NaSnH (P21/m) by MS2 (remark: doubtful: it includes the strain energy of another functional's geometry) → ΔEf -0.1 eV atom⁻¹
Cd5SSe2Te2 (R3m) by DFT (LDA) → D(E) averaged from about 0.2 eV below to about 0.2 eV above EF 0.248 states/eV per atom
Ag7TaO6 (R3) by DFT-r2SCAN → ΔEf -0.8 eV atom⁻¹
3R-copper aluminum oxide, (10-10) biaxial strain, ε = +1.5% by HSE06+BSE → binding energy of the lowest Q = 0 exciton 0.710 eV, photon energy of the first optically allowed exciton resonance 3.577 eV, n(589 nm) with excitonic effects 2.458
BaSr2Ca2Te5 (C2/m, No. 12) by DFT-HSE06 → calculated energy band gap 2.2 eV
MgHfRh4Zn2 (P4/mmm, No. 123) by DFT-PBEsol → elastic constant C33 251.4 GPa, elastic constant C44 98.71 GPa, polycrystalline Poisson's ratio ν (Hill average) 0.308, longitudinal sound velocity vl (polycrystalline) 5.141 km s⁻¹, polycrystalline transverse sound velocity 2.707 km s⁻¹, θD from the mean sound velocity 371.1 K
Co7Cu (Fm-3m, No. 225) by MACE-MPA-0 (machine-learned potential) → lowest q = 0 optical phonon frequency ν_opt (minus sign if imaginary) 101.2 1/cm
Sc2NbZn (P4/mmm, No. 123) by DFT-r2SCAN → ΔEf -0.1 eV atom⁻¹
chalcopyrite copper indium telluride, +5.4% shear deformation between [110] and [001] by CHGNet 0.3.0 (machine-learned potential) → strain energy 0.682 meV per atom, τ_shear 0.139 GPa
In2C3N6 (C2/m, No. 12), uniaxial strain ∥ [100]: -1.5% by DFT-HSE06 → maximum distance from C to its first-shell neighbors 1.276 Å
BaCuAlSi2 (I-4m2), -0.8% uniaxial strain along [001] by DFT-PBEsol (remark: without LO-TO splitting) → highest phonon wavenumber at q = 0 (without LO–TO splitting) 367 1/cm
Sn3SiGe4 (Cm, No. 8), uniaxial strain ∥ [001]: -1.5% by DFT-r2SCAN → V/N 27 Å^3/atom
Sc2SeO (R-3m, No. 166) by DFT-r2SCAN → D(E) averaged from about 0.2 eV below to about 0.2 eV above EF 0.162 states/eV per atom, average band velocity magnitude at EF 2.650 10⁵ m/s
MgY2ScP (P4/mmm, No. 123) by SevenNet-0 (machine-learned potential) → elastic constant C44 11.51 GPa, polycrystalline Poisson's ratio ν (Hill average) 0.322, longitudinal sound velocity vl (polycrystalline) 5.109 km s⁻¹, polycrystalline transverse sound velocity 2.619 km s⁻¹, θD from the mean sound velocity 287.4 K
La8Se3S9 (Pm, No. 6) by DFT-r2SCAN → V/N 26 Å^3/atom
half-Heusler HfPtGe (F-43m), +3.6% uniaxial strain along [001], other dimensions held by DD-PBE0 → calculated minimum direct band gap 1.149 eV